At the r²SCAN with HSE06's shift level, As$_{30}$Te$_{49}$Se$_{21}$ glass (remark: a learned potential made the glass; this method failed a lab check: Tauc gap, between like materials) shows a theoretical optical band gap (Tauc) of 0.854 eV.
According to r²SCAN with HSE06's shift, amorphous Zr58Hf42 oxynitride with 27% N (remark: a learned potential made the glass) has a theoretical optical band gap (Tauc) of 3.68 eV and an index of refraction at 633 nm of 2.369.
According to r²SCAN with HSE06's shift, 30.7Al$_2$O$_3$-52.3CaO-17SiO$_2$ glass (mol%) (remark: a learned potential made the glass) has a theoretical optical band gap (Tauc) of 5.53 eV and an index of refraction at 633 nm of 1.673.
According to r²SCAN with HSE06's shift, amorphous La49Ti23Zr16Hf12 oxide (remark: a learned potential made the glass) has a theoretical optical band gap (Tauc) of 4.64 eV and an index of refraction at 633 nm of 2.146.
At the r²SCAN with HSE06's shift level, Ge$_{11}$Ag$_6$Se$_{43}$Te$_{40}$ glass (remark: a learned potential made the glass; this method failed a lab check: Tauc gap, between like materials) shows a theoretical optical band gap (Tauc) of 0.775 eV.
According to r²SCAN with HSE06's shift, Sb$_{32}$As$_{27}$Te$_{27}$Se$_{14}$ glass (remark: a learned potential made the glass; this method failed a lab check: Tauc gap, between like materials) has a theoretical optical band gap (Tauc) of 0.698 eV.
At the r²SCAN with HSE06's shift level, 46.5Ta$_2$O$_5$-42.5WO$_3$-11Nb$_2$O$_5$ glass (mol%) (remark: a learned potential made the glass) shows a theoretical optical band gap (Tauc) of 4.05 eV and an index of refraction at 633 nm of 2.109.
According to r²SCAN with HSE06's shift, 81SiO$_2$-13.7B$_2$O$_3$-5.4Al$_2$O$_3$ glass (mol%) (remark: a learned potential made the glass) has a theoretical optical band gap (Tauc) of 7.61 eV and an index of refraction at 633 nm of 1.468.
At the r²SCAN with HSE06's shift level, 64.7ZrO$_2$-15.6La$_2$O$_3$-13.9HfO$_2$-5.8SiO$_2$ glass (mol%) (remark: a learned potential made the glass) shows a theoretical optical band gap (Tauc) of 5.20 eV and an index of refraction at 633 nm of 2.092.
At the r²SCAN with HSE06's shift level, amorphous Zr88Sc12 oxide (remark: a learned potential made the glass) shows a theoretical optical band gap (Tauc) of 5.13 eV and an index of refraction at 633 nm of 2.169.
At the r²SCAN with HSE06's shift level, 58.7Al$_2$O$_3$-23.8SrO-17.5ZrO$_2$ glass (mol%) (remark: a learned potential made the glass) shows a theoretical optical band gap (Tauc) of 5.75 eV and an index of refraction at 633 nm of 1.735.
According to r²SCAN with HSE06's shift, 30.7La$_2$O$_3$-39.2ZrO$_2$-19.6HfO$_2$-10.5SiO$_2$ glass (mol%) (remark: a learned potential made the glass) has a theoretical optical band gap (Tauc) of 5.31 eV and an index of refraction at 633 nm of 2.071.